Simulation summary

When Ni_Pd in tetragonal InPd2Y2 (#127) (1 of 12 replaced) is calculated with optPBE-vdW, the density of states N(E) averaged over approximately EF ± 0.4 eV is 0.610 states/eV per atom.
When Ta_Zr (14-fold site) in trigonal FeSb2Zr6 (#157) (1 of 18 replaced) is calculated with MS-PBEl, the density of states N(E) averaged over approximately EF ± 0.4 eV is 0.917 states/eV per atom.
When a neutral La interstitial in Ba3LaFe2O9 (P-3m1) (30-atom cell) is calculated with N12, the density of states N(E) averaged over approximately EF ± 0.4 eV is 0.277 states/eV per atom, the electron spin polarization in an energy window around EF is -55.51 %, the total magnetization of the cell is 12.99 μ_B and the maximum atom-resolved spin moment is 3.556 μ_B.
When neutral Va_In (next to 12 Sr) in monoclinic In3O2Sr7 (#10) (24-atom supercell) is calculated with MS0, the density of states N(E) averaged over approximately EF ± 0.4 eV is 0.339 states/eV per atom.